Task: estimate the DFT-r2SCAN result for rhombohedral KPt2Sc (R-3m).
Answer: atomic volume 26.1 A^3/atom

Q: What does DFT-r2SCAN give for orthorhombic CaCeO3 (Pnma)?
A: The total magnetic moment per atom is 0.00 μ_B/atom.

Q: What does DFT-r2SCAN give for orthorhombic AlPtSc (Pnma)?
A: The formation enthalpy is -1.23 eV/atom.

Q: What does DFT-r2SCAN give for tetragonal Co3Fe (P4/mmm)?
A: The ρ is 8.63 g/cm³, the ΔE vs. competing phases is 14 meV per atom, the cohesive energy per atom is 4.81 eV/atom and the DOS at EF is 0.85 per eV per atom.

Task: estimate the DFT-HSE06 result for tetragonal Au2MgO4 (I4_1/amd).
Answer: calculated electronic band gap 2.98 eV

Q: What does DFT-r2SCAN give for trigonal Al2N4Sc3 (P-3m1)?
A: The total magnetic moment per atom is 0.00 μ_B/atom.

Q: What does r²SCAN+U give for monoclinic NaNiO6Tc2 (C2/m)?
A: The maximum local moment m_max is 1.61 Bohr magnetons, the spontaneous magnetization is 0.00 T and the energy change from FM to the most stable non-FM ordering is -50 meV per magnetic atom.

Task: estimate the r²SCAN+rVV10 result for Tl6SnI10 (P-31m).
Answer: formation enthalpy -0.63 eV/atom

Task: estimate the DFT-r2SCAN result for monoclinic H2Mn2V (C2/m).
Answer: formation enthalpy -0.13 eV/atom

Task: estimate the DFT-PBE result for tetragonal BiIMg2 (I-42d).
Answer: total magnetic moment per atom 0.00 μ_B/atom

Task: estimate the DFT-r2SCAN result for orthorhombic AuIrTa5V (Pmm2).
Answer: total magnetic moment per atom 0.12 μ_B/atom

Q: What does DFT-r2SCAN give for tetragonal EuNO2W (P4/mmm)?
A: The formation enthalpy is -2.12 eV/atom.